1. ScAs (P-6m2): DFT-r2SCAN density 4.65 g/cm³, energy above competing phases 313 meV/atom, states at Fermi level 0.08 per eV per atom
2. ordered MgSn0.5Ge0.5N2 (Pc): DFT-r2SCAN density 4.80 g/cm³, energy above competing phases 6 meV/atom, cohesive energy 4.33 eV/atom
3. Sr(IO3)2 (P2_1): r²SCAN+rVV10 density 5.31 g/cm³, cohesive energy 3.60 eV/atom; vs experiment: Sr(IO3)2 (P-1): density 5.045 g/cm³ (288 K)
4. Sc2Mo7C9 (P-6m2): DFT-r2SCAN density 7.54 g/cm³, energy above competing phases 18 meV/atom, cohesive energy 6.72 eV/atom, states at Fermi level 0.39 per eV per atom
5. CsGaSnTe4 (P4/nbm): r²SCAN+rVV10 density 4.68 g/cm³, energy above competing phases 28 meV/atom, cohesive energy 3.04 eV/atom
6. TlCuO (I4_1/a): r²SCAN+U density 8.19 g/cm³, energy above competing phases 23 meV/atom
7. V2Mo3 (R-3m): DFT-r2SCAN density 8.86 g/cm³, energy above competing phases -4 meV/atom, cohesive energy 5.38 eV/atom, states at Fermi level 0.57 per eV per atom
8. AgBi2Cu3O7 (P2/m): DFT-HSE06 density 7.92 g/cm³, energy above competing phases 152 meV/atom
9. Y5Cd2Bi (I4/mcm): DFT-r2SCAN density 6.37 g/cm³, energy above competing phases 20 meV/atom, cohesive energy 3.60 eV/atom, states at Fermi level 0.66 per eV per atom
10. ScHfAl (P6_3/mmc): DFT-r2SCAN density 6.81 g/cm³, energy above competing phases 95 meV/atom, cohesive energy 4.93 eV/atom, states at Fermi level 0.80 per eV per atom
11. Sc3ZnAl7Ge (Cmcm): DFT-r2SCAN density 3.74 g/cm³, energy above competing phases 25 meV/atom, cohesive energy 4.01 eV/atom, states at Fermi level 0.33 per eV per atom
12. monoclinic CuNb2O6 (P21/c): r²SCAN+U density 5.57 g/cm³, energy above competing phases -8 meV/atom; vs experiment: CuNb2O6 (phase not stated): density 5.6 g/cm³
13. BaMg3Ag2 (P6/mmm): DFT-r2SCAN density 4.62 g/cm³, energy above competing phases 6 meV/atom, cohesive energy 2.35 eV/atom, states at Fermi level 0.52 per eV per atom
14. Ca2InN (Cmcm): DFT-PBEsol density 4.06 g/cm³, energy above competing phases -17 meV/atom, states at Fermi level 0.31 per eV per atom; vs experiment: Ca2InN (orthorhombic): density 3.915 g/cm³ (single crystal, 160 K, X-ray density from lattice parameters)
15. Mg4HfN4 (P-43m): DFT-r2SCAN density 4.72 g/cm³, energy above competing phases 334 meV/atom, cohesive energy 4.52 eV/atom
16. MgZn2O3 (P6_3mc): DFT-r2SCAN density 4.76 g/cm³, energy above competing phases 36 meV/atom, cohesive energy 4.24 eV/atom